Simulation summary

Task: estimate the a dielectric-dependent hybrid + SOC result for BaHf0.25Ti0.75O3/Sr0.5Pb0.5HfO3 on KTa0.75Nb0.25O3(001).
Answer: valence band step from the second layer to the first layer -0.648 eV, theoretical E<sub>g</sub>(first layer) 3.46 eV and theoretical E<sub>g</sub>(second layer) 3.88 eV

Q: What does HSE06 + SOC give for the junction between ZnTe<sub>0.0625</sub>S<sub>0.9375</sub> and AlSb<sub>0.0625</sub>P<sub>0.9375</sub> on a (110) ZnS substrate?
A: The valence band step from the second layer to the first layer is -0.761 eV, the theoretical E<sub>g</sub>(first layer) is 2.88 eV and the theoretical E<sub>g</sub>(second layer) is 1.51 eV.